At the AFQMC on cohesion (against r2SCAN) level, ZnMg2P2 in No. 156 shows an AFQMC correction to the cohesive energy of -0.02 eV/atom. At the AFQMC on cohesion (against r2SCAN) level, Li2O in Pnma shows an AFQMC correction to the cohesive energy of 0.07 eV/atom. At the AFQMC on cohesion (against r2SCAN) level, Ga2SiS in I-42d shows an AFQMC correction to the cohesive energy of 0.09 eV/atom. At the AFQMC on cohesion (against r2SCAN) level, LiSiON in No. 29 shows an AFQMC correction to the cohesive energy of 0.06 eV/atom. At the AFQMC on cohesion (against r2SCAN) level, Zn2AgBO4 in No. 121 shows an AFQMC correction to the cohesive energy of -0.04 eV/atom. At the AFQMC on cohesion (against r2SCAN+rVV10) level, ordered Mg0.5Cd0.5Te in No. 115 shows an AFQMC correction to the cohesive energy of -0.13 eV/atom. At the AFQMC on cohesion (against r2SCAN) level, LiBeBO3 in P-1 shows an AFQMC correction to the cohesive energy of -0.06 eV/atom. According to AFQMC on cohesion (against r2SCAN+rVV10), PbCaTe2 in No. 123 has an AFQMC correction to the cohesive energy of -0.16 eV/atom. According to AFQMC on cohesion (against r2SCAN), AuAgO2 in No. 14 has an AFQMC correction to the cohesive energy of -0.13 eV/atom. At the AFQMC on cohesion (against r2SCAN) level, ZrSrN2 in No. 141 shows an AFQMC correction to the cohesive energy of 0.06 eV/atom. According to AFQMC on cohesion (against r2SCAN+rVV10), AgMg2InTe4 in I-42m has an AFQMC correction to the cohesive energy of -0.13 eV/atom. According to AFQMC on cohesion (against r2SCAN), CuGeON in No. 26 has an AFQMC correction to the cohesive energy of -0.02 eV/atom. At the AFQMC on cohesion (against r2SCAN) level, ilmenite NaSbO3 in No. 148 shows an AFQMC correction to the cohesive energy of -0.03 eV/atom. According to AFQMC on cohesion (against r2SCAN), ordered BeSiAs1.5P0.5 in No. 5 has an AFQMC correction to the cohesive energy of 0.01 eV/atom. At the AFQMC on cohesion (against r2SCAN) level, Mg3NF3 in No. 221 shows an AFQMC correction to the cohesive energy of -0.04 eV/atom. According to AFQMC on cohesion (against r2SCAN), α-AlF3 has an AFQMC correction to the cohesive energy of 0.00 eV/atom. At the AFQMC on cohesion (against r2SCAN+rVV10) level, Ge shows an AFQMC correction to the cohesive energy of -0.04 eV/atom. At the AFQMC on cohesion (against r2SCAN) level, BaSi7P10 in No. 1 shows an AFQMC correction to the cohesive energy of 0.12 eV/atom. According to AFQMC on cohesion (against r2SCAN), rocksalt SrTe has an AFQMC correction to the cohesive energy of -0.03 eV/atom. At the AFQMC on cohesion (against r2SCAN) level, CdSiP2 chalcopyrite shows an AFQMC correction to the cohesive energy of 0.08 eV/atom.